{"formula": "pristine ruthenium (0001) substrate", "case": "surface Ru atom (bonded to 9 Ru, and to Cl of the adsorbate; level with the adsorbate-free surface's top heavy atom; one of 2 alike) beside the adsorbed product of the step BCl3 → BCl2* + Cl*, coverage 0.99 per nm²", "xc": "r²SCAN+rVV10", "remark": "the product may have lower forms", "smallest bond length d(Ru–Ru) [Å]": 2.58, "d_max(Ru–Ru) [Å]": 2.73, "Ru–Cl(ads) bond length [Å]": 2.47}